Simulation summary

GFN1-xTB (tight binding) run on r-BN (space group R3m), +2% biaxial strain in the (0001) plane finished: strain energy per atom = 23.42 meV atom⁻¹, average in-plane stress (σxx + σyy)/2 (tensile > 0) = 19.41 GPa
MACE-MPA-0+D3(BJ) (machine-learned potential) run on TiZrSr2O6 (space group C2/m), under biaxial strain of +1.6% in the (001) plane finished: strain energy per atom = 6.027 meV atom⁻¹, average in-plane stress (σxx + σyy)/2 (tensile > 0) = 4.542 GPa